Simulation summary

formula & space group & case & method & remark & result \\
\hline
HfSiO4 (hafnium silicate) & I4_1/amd & Ti on the Hf site neighboring B on the Si site (Ti_Hf–B_Si), charge 0, spin 1/2, about Cs symmetry, nucleus: Ti with 8 O at 1.98 to 2.28 Å, part of the defect, 2.03 Å from the atom with the most spin & hybrid DFT (HSE06) & transition-metal guests' couplings missed their lab check; a lower, rearranged state exists; the orbital term is left out, and may be large & ⁴⁷Ti anisotropic hyperfine coupling b (A∥ = a + 2b) 0.21 MHz \\
bond scission of adsorbed PtF6 that gives PtF5* and F* on platinum (111) & - & - & r2SCAN+rVV10//rev-vdW-DF2 & the same calculation in rev-vdW-DF2 missed its lab check & E_TS − E_IS, with the adsorbed reactant as initial state 0.94 eV; E_TS relative to the gas-phase reactant -3.08 eV \\
InGaZnO4 (amorphous, low density, 5.24 g/cm³) & - & O vacancy with one H 4.1 Å away (charge 0; as H on metal; the missing O was bonded to 2 In and 1 Zn; the metals nearest to the vacant site are In at 1.8 Å, In at 1.9 Å, Zn at 2.2 Å, Zn at 2.5 Å and In at 3.5 Å) & hybrid DFT (HSE06) & not checked against measurements; a learned potential made the glass & relative energy E_rel (zero at the mean of the two neighboring charge states, positive for a never-stable form) 1.41 eV \\
the reaction Ti(N(CH3)2)2Cl2* → Ti(N(CH3)2)Cl2* + N(CH3)2* on Al-terminated Al3Ti(110) precovered with 2.9 CH3CH(CH2)CH3 per nm² & - & 1.4 nm² cell & RPBE//rev-vdW-DF2 & the layer rearranges into a higher form than its reference, and a lower one may exist; the search may have missed a lower arrangement of the layer & E_TS relative to the gas-phase reactant 3.02 eV; change in apparent activation energy relative to the clean surface, both measured from the gas phase 2.66 eV \\
Ni3Si (trinickel silicide) & Pm-3m & interstitial Sn atom (Sn_i) & PBEsol on r2SCAN geometries & not checked against measurements; a lower, disordered structure isn't counted; it pushes an atom of Ni off its site & E_sol(Sn) vs. bulk Sn 5.12 eV \\
O-transfer channel of the gas-phase PtCl2(CO)2 + N2O reaction leading to PtOCl2(CO)2 + N2 & - & - & transition-state theory with Eckart tunneling on CCSD(T)//ωB97X-D3(BJ) & the same calculation in ωB97M-V missed its lab check on rates; a lower saddle may exist; needs a change of spin, so may be far slower; a path in another spin may be far faster; strong spin-orbit coupling is left out; a far lower saddle may exist; its basis overbinds saddles with such heavy atoms, so the barrier is probably too low & log10 of the HPL rate coefficient (cm³ molecule⁻¹ s⁻¹) on the triplet PES at 100 °C -58.2; log10 of the HPL rate coefficient (cm³ molecule⁻¹ s⁻¹) on the triplet PES at 200 °C -48.5; log10 of the HPL rate coefficient (cm³ molecule⁻¹ s⁻¹) on the triplet PES at 300 °C -42.2; log10 of the HPL rate coefficient (cm³ molecule⁻¹ s⁻¹) on the triplet PES at 400 °C -37.7 \\
amorphous In-Zn mixed oxide with a molar In-to-Zn ratio of 1:1 & - & O atom (of a hydroxyl; neighbours In at 2.19 Å (which has 6 O), In at 2.22 Å (6 O); H at 0.974 Å; 0.97 Å from the defect) at interstitial H (charge -1; as a hydroxyl; nearest metals Zn at 2.6 Å, Zn at 2.6 Å, In at 2.7 Å, In at 2.7 Å and Zn at 3.0 Å) & LAK ΔSCF on r2SCAN geometries & a learned potential made the glass; it may ionize in a larger cell; metals trap two of the electrons, and in HSE06 such forms are almost never as stable as charge +1; includes a lasting rearrangement of the glass; without the cell's charged background, about 0.2 eV higher per unit of positive charge & O 1s chemical shift in binding energy, referenced to the average of all O sites in the defect-free film 1.00 eV \\
diamond (110) face with all other surface sites capped by H atoms & - & reaction H(g) + NH2* → NH* + H2(g) (abstraction by a radical) at a surface C atom, a neighbouring C bears H, 1.07 nm² cell & r2SCAN+rVV10 & this method missed its lab check on barriers & activation barrier relative to the adsorbed state 0.10 eV; apparent barrier referenced to separated reactants -0.09 eV; reverse reaction barrier relative to the adsorbed product state 0.52 eV; overall barrier height, largest energy difference between any state and a later, higher one, counting desorption 0.10 eV \\
BAs (F-43m) at 3.12% Sn occupancy of the B site (1.1×10²¹ Sn atoms per cm³) & - & periodic array of neutral dopants, at the undoped r2SCAN lattice, no spin-orbit coupling & DFT (r2SCAN) & not checked against measurements & Fermi-surface band velocity as a fraction of the undoped band's, corrected for folding by the dopant superlattice 0.99; spectral weight of the band crossing E_F after unfolding 85 %; fraction of the band's weight on tin at the Fermi surface 7.1 %; contribution of the replaced host atom to the band at the Fermi surface before doping 1.4 % \\
oxidation of the Si-Ge bond in the SiGe cluster model Si(GeH3)(SiH3)(OH)-GeH3 by aqueous peracetic acid & - & 3 further explicit waters, etchant at 1 mol/L, multistep oxidation & r2SCAN-D4/SMD//B3LYP-D4 & this method missed its lab check; a structure keeps a stray imaginary mode & ΔG of the product complex vs. separated reactants (25 °C) -419.3 kJ/mol \\
MoOCl4(a) → MoOCl3(a) + Cl(a) on the Mo(321) surface with a preadsorbed silicon density of 5.4 atoms/nm² & - & 1.11 nm² cell & harmonic transition-state theory on RPBE//rev-vdW-DF2 & may be too fast, as any rise to the separated fragments isn't counted; further bonds break past the saddle & log10 of the reactive sticking coefficient at 300 °C 0.0 \\
TiN(111) slab capped by a complete O plane in place of the next N plane, with one O–H bond per three capping O atoms & - & Cl atom (bonded to Ta; one of 4 alike) of intact adsorbed TaCl5, coverage 1.08 per nm² & RPBE ΔSCF on r2SCAN+rVV10 geometries & its lab check passed, but had no case like this; an idealized termination; a bond of the surface opens & binding energy of the Cl 2p3/2 photoemission line (zero at the Fermi level, calibrated using one measured line) 198.88 eV \\